Simulation summary

Formula  Method  Result
P for Si in plane 2 (site 1, with 3 Ge and 1 Si as neighbours) at a contact of amorphous Ti0.50(Si,Ge)0.50 on Si0.5Ge0.5, sample 4  PET-MAD (a learned potential, unrelaxed)  segregation energy relative to the bulk -0.151 eV
Se for Ge in the film (site 3, with 4 Ti, 2 Ge and 1 Si as neighbours) at a contact of amorphous Ti0.50(Si,Ge)0.50 on Si0.5Ge0.5, sample 4  r2SCAN (VASP, relaxed)  segregation energy relative to the bulk -2.43 eV; ΦBn shift 0.0524 eV; added volume ΔV from the dopant 7.03 Å3
a-Ti₀.₅₀Si₀.₅₀/Si contact sample #15 with Si-site In in the film (site #4, neighbors 6 × Ti, 2 × Si)  r2SCAN (our DFT code, on VASP's structure)  segregation energy relative to the bulk -1.39 eV; ΦBn shift -0.158 eV
C for Si in plane 4 (site 1, with 1 Ge and 3 Si as neighbours) at a contact of amorphous Ti0.33(Si,Ge)0.67 on Si0.5Ge0.5, sample 4  r2SCAN (VASP, relaxed)  segregation energy relative to the bulk 0.108 eV; ΦBn shift 0.0334 eV; added volume ΔV from the dopant -14.0 Å3
substitutional aluminum impurity at the a-Ti₀.₅₀(Si,Ge)0.50-on-Si₀.₅Ge₀.₅ contact (sample 3, atomic plane 4, Si site 1, first shell of 1 Ge and 3 Si)  HSE06 + spin-orbit coupling  segregation energy relative to the bulk -0.233 eV; ΦBn shift 0.624 eV
sample 23 of silicon contacted by amorphous Ti₀.₅₀Si₀.₅₀ with the Si atom at site 1 of plane 1 (adjacent to 1 Ti and 4 Si) replaced by Sn  PET-MAD (a learned potential, unrelaxed)  segregation energy relative to the bulk -0.0496 eV
B_Si at the a-Zr₀.₅₀Si₀.₅₀/Si contact (plane 4, site 1, 4 Si neighbours, sample 3)  r2SCAN (VASP, relaxed)  segregation energy relative to the bulk -0.543 eV; ΦBn shift 0.830 eV; added volume ΔV from the dopant -12.0 Å3
S_Ge at the a-Ti₀.₃₃(Si,Ge)0.67/Si₀.₅Ge₀.₅ contact (plane 1, site 3, 1 Ge + 3 Si neighbours, sample 1)  PET-MAD (a learned potential, unrelaxed)  segregation energy relative to the bulk -0.518 eV